orthorhombic Ta2F (Fmmm), neutral vacancy on the F sublattice (V_F), 36-atom supercell, Ta-rich conditions | PET-OMat-S (machine-learned potential) | formation energy: 2.3 eV
tetragonal SnBa3S5 (I4/mcm), neutral vacancy on the S sublattice (V_S) (6-fold site), 36-atom cell, chemical potentials of the pure elements | LDA (remark: doubtful: it includes the strain energy of another functional's geometry) | formation energy: 1.4 eV
hexagonal VCa3CAs2 (P-6m2), neutral As-on-C antisite (As_C), 28-atom cell, chemical potentials of the pure elements | r2SCAN (remark: doubtful: it includes the strain energy of another functional's geometry) | formation energy: -2.3 eV
monoclinic ordered Ge0.0625Si0.9375 (Cm), neutral vacancy on the Si sublattice (V_Si) (site 3 of 15), 48-atom supercell, Si-rich conditions | PBE (remark: doubtful: it includes the strain energy of another functional's geometry) | formation energy: 3.6 eV